According to TASK, O vacancy near the amorphous Al2O3/amorphous SiO2 interface (1.2 Å into the amorphous Al2O3 from interface 1, at a site bonded to 3 Al) (remark: one site in one model; a metastable level in HSE06; the same calculation in HSE06 missed its lab check) has a defect level (+1/0) above E_V of a-Al2O3 of 2.91 eV.